Calculated properties

| formula | case | theory | remark | ΔE<sub>vac</sub> (P+ surface minus P− surface) [eV] |
|---|---|---|---|---|
| a free-standing (111) film of 2 cation layers cut from polar orthorhombic (Pca21) Hf0.5Zr0.5O2 | polar axis c, Hf and Zr in alternate planes, with 4 H2O taken up on each face and 1 × (H⁺ taken off on the positive face and H⁺ added on the negative face) per 45 Å² cell | LDA on r2SCAN+rVV10 geometries | not checked against measurements; some molecules are loosely bound and turn easily; sensitive to the arrangement of H | 0.74 |